ThIBr3 (C2/m) by r²SCAN+rVV10 => V<sub>zz</sub> at the Th nucleus 11.2 ×10²¹ V/m², EFG asymmetry (Th) 0.50, Th quadrupolar coupling magnitude 843 MHz, highest Th NQR frequency 242 MHz, V<sub>zz</sub> at the I nucleus -19.8 ×10²¹ V/m², EFG asymmetry (I) 0.47
LaY<sub>2</sub>SnC (P4/mmm) by r2SCAN => V<sub>zz</sub> at the Sn nucleus 7.13 ×10²¹ V/m², EFG asymmetry (Sn) 0.00, V<sub>zz</sub> at the C nucleus -0.42 ×10²¹ V/m², EFG asymmetry (C) 0.00
tetragonal HoPd2Si2 (I4/mmm) by r2SCAN => V<sub>zz</sub> at the Pd nucleus 1.13 ×10²¹ V/m², EFG asymmetry (Pd) 0.00, Pd quadrupolar coupling magnitude 18.0 MHz, highest Pd NQR frequency 5.41 MHz, V<sub>zz</sub> at the Si nucleus 0.50 ×10²¹ V/m², EFG asymmetry (Si) 0.00
Rb<sub>3</sub>La(PO<sub>4</sub>)<sub>2</sub> (P-3m1) by r2SCAN => V<sub>zz</sub> at the La nucleus 1.14 ×10²¹ V/m², EFG asymmetry (La) 0.00, La quadrupolar coupling magnitude 5.66 MHz, highest La NQR frequency 1.21 MHz, V<sub>zz</sub> at the P nucleus -2.70 ×10²¹ V/m², EFG asymmetry (P) 0.00
ZrNi<sub>6</sub>Al<sub>6</sub> (Immm) by r2SCAN => V<sub>zz</sub> at the Zr nucleus -4.36 ×10²¹ V/m², EFG asymmetry (Zr) 0.11, Zr quadrupolar coupling magnitude 18.6 MHz, highest Zr NQR frequency 5.56 MHz
YRhSi (P4/nmm) by r2SCAN => V<sub>zz</sub> at the Y nucleus -2.46 ×10²¹ V/m², EFG asymmetry (Y) 0.00, V<sub>zz</sub> at the Rh nucleus -2.04 ×10²¹ V/m², EFG asymmetry (Rh) 0.00, V<sub>zz</sub> at the Si nucleus -0.96 ×10²¹ V/m², EFG asymmetry (Si) 0.00
Al3O3N (Pnma) by r2SCAN => V<sub>zz</sub> at the N nucleus 1.40 ×10²¹ V/m², EFG asymmetry (N) 0.01, N quadrupolar coupling magnitude 0.693 MHz, highest N NQR frequency 0.522 MHz
Tm2ZnS4 (Pnma) by r2SCAN => V<sub>zz</sub> at the Zn nucleus -1.48 ×10²¹ V/m², EFG asymmetry (Zn) 0.78, Zn quadrupolar coupling magnitude 4.35 MHz, highest Zn NQR frequency 1.19 MHz